With rev-vdW-DF2, we obtain for SiF3_ads on molybdenum (110) a shortest F-Mo distance (adsorbate F, surface Mo) of 2.43 Å, a shortest Si-Mo distance (adsorbate Si, surface Mo) of 2.50 Å and a r_max(F–Si), adsorbate-internal bonds of 1.68 Å.